Computed values

rev-vdW-DF2 run on Os3(CO)10ClH crystal, 2 formula units per primitive cell of the P-1 molecular crystal (remark: this method missed its lab check on differences between like compounds; this functional's sublimation energies depend on the pseudopotentials) finished: vibrationless sublimation energy Δ_subE at 0 K = 103.4 kJ mol⁻¹, solid-to-gas enthalpy change at 298 K = 98.8 kJ mol⁻¹, static sublimation energy without molecular relaxation = 106.2 kJ mol⁻¹, single-molecule energy change on optimisation in vacuo from the solid-state geometry = -2.8 kJ mol⁻¹